Simulation summary

With PBEsol on r²SCAN geometries, we obtain for the recoil ejection of O from the surface of bare α-Al2O3(0001) (kick 25° from the outward normal at a random open azimuth to the O atom, which has 3 O-Al bonds to the surface and lies 0.14 Å below the highest atom, 1.37 nm² cell at 0 K) (remark: not checked against measurements) an E_removal (neutral O to infinite separation, unrelaxed) of 9.47 eV. With RPBE on r²SCAN geometries, we obtain for the recoil ejection of SiF3 from the surface of bare p(2×2) buckled-dimer (100) surface of silicon modified by adding 16.9 fluorine atoms per square nanometer (1.18 nm² cell, 0 K, initial velocity along the outward normal given to the whole SiF3 unit, which is anchored by 1 Si-Si bond and whose Si sits 0.67 Å below the top atom) (remark: the same calculation in r2SCAN missed its lab check on differences between elements' cohesive energies) a frozen-geometry removal energy E_rem of neutral SiF3 of 2.02 eV. With DFT-r2SCAN, we obtain for the recoil ejection of O from the surface of bare amorphous HfO2 (kick along the outward normal to the O atom, which has 2 O-Hf bonds to the surface and is outermost, 1.19 nm² cell at 0 K) (remark: not checked against measurements; a learned potential made the glass) an E_removal (neutral O to infinite separation, unrelaxed) of 9.57 eV. Calculations on the recoil ejection of Cl from the surface of Si0.5Ge0.5(100)-(2×1), with one Cl on each dimer atom (kick 50° from the outward normal at a random open azimuth to the Cl atom, which has 1 Cl-Ge bond to the surface and is outermost, 1.22 nm² cell at 0 K) with HSE06 on r²SCAN geometries (remark: not checked against measurements) yield an E_removal (neutral Cl to infinite separation, unrelaxed) of 3.54 eV. With PBEsol on r²SCAN geometries, we obtain for the recoil ejection of Si(OH)2 from the surface of α-quartz SiO2(0001) with 9.7 geminal silanols per nm² (kick along the outward normal to the group Si(OH)2 as a whole, which has 2 Si-O bonds to the surface and whose Si lies 1.00 Å below the highest atom, 1.44 nm² cell at 0 K) (remark: not checked against measurements) a frozen-geometry removal energy E_rem of neutral Si(OH)2 of 11.95 eV. With DFT-r2SCAN, we obtain for the recoil ejection of F from the surface of F-modified TiN(100) (5.6 F nm⁻² added to the bare surface) (F knocked outward at 0° to the surface normal, no atom higher, 1 F-Ti bond to the substrate, 0.71 nm² supercell at 0 K) (remark: not checked against measurements) an E_removal (neutral F to infinite separation, unrelaxed) of 6.03 eV. With r²SCAN+rVV10 on r²SCAN geometries, we obtain for the recoil ejection of W from the surface of adsorbate-free W(110) (kick along the outward normal to the W atom, which has 10 W-W bonds to the surface and is outermost, 0.85 nm² cell at 0 K) (remark: the same calculation in r2SCAN missed its lab check on differences between elements' cohesive energies; the free atom's calculated spin isn't the real one's) an E_removal (neutral W to infinite separation, unrelaxed) of 10.52 eV. Calculations on the recoil ejection of S from the surface of MoS2 monolayer (outermost S atom with 3 S-Mo bonds to the surface, recoil along the outward surface normal, 1.40 nm² cell, 0 K) with PBEsol on r²SCAN geometries (remark: not checked against measurements) yield an E_removal (neutral S to infinite separation, unrelaxed) of 6.65 eV. Calculations on the recoil ejection of H from the surface of β-Si3N4(0001) with 6.0 Si-H and 6.0 NH per nm² (H knocked outward at 0° to the surface normal, no atom higher, 1 H-Si bond to the substrate, 1.50 nm² supercell at 0 K) with RPBE on r²SCAN geometries (remark: not checked against measurements) yield an E_removal (neutral H to infinite separation, unrelaxed) of 3.89 eV.